{"compound": "Co (cobalt metal)", "space_group": "P63/mmc", "system": "randomly distributed substitutional Si on Co sites, 6.2 for every 100 sites of the host lattice, starting from ferromagnetic order, stationary atoms, mean over transport directions", "method": "PBEsol + Kubo-Greenwood", "remark": "not checked against measurements", "residual resistivity of one spin channel alone (spin parallel to the starting moments) [μΩ cm]": 29, "residual resistivity of one spin channel alone (spin antiparallel to the starting moments) [μΩ cm]": 130}